Simulation summary

Q: What does EV93 give for rhombohedral Sc2SbSe (space group R-3m, No. 166)?
A: The density of states within about 0.2 eV of the Fermi energy is 0.467 states/eV per atom and the average electron speed at the Fermi level is 4.975 10⁵ m/s.

Q: What does rMS-RPBEl give for tetragonal TiNb2Ge2 (space group P4/mbm, No. 127)?
A: The density of states within about 0.4 eV of the Fermi energy is 0.404 states/eV per atom.

Q: What does r2SCAN meta-GGA give for BaCa (space group R-3m)?
A: The density of states within about 0.4 eV of the Fermi energy is 1.399 states/eV per atom.

Q: What does PBEsol+DMFT give for cubic Nb2MoCo (space group Fm-3m, No. 225)?
A: The largest paramagnetic-state d-shell local moment at long times is 0.639 μB, the maximum equal-time d-shell moment is 1.732 μB and the quasiparticle mass enhancement factor m*/m_b is 1.718.

Task: estimate the r2SCAN meta-GGA result for trigonal Ba2SrFe2SnO9 (space group P-3m1, No. 164).
Answer: bulk modulus K 160 GPa

Q: What does HISS+SOC give for monoclinic Hf2V2C3N (space group C2/m, No. 12)?
A: The calculated bandgap energy is 0.0 eV.

Q: What does DFT-LDA give for trigonal Sc3Zn2Ga (space group P-3m1, No. 164)?
A: The density of states within about 0.4 eV of the Fermi energy is 0.760 states/eV per atom.

Task: estimate the HSE03 result for Sr2PdNi3Sn4 (space group P-4m2).
Answer: density of states within about 0.4 eV of the Fermi energy 0.485 states/eV per atom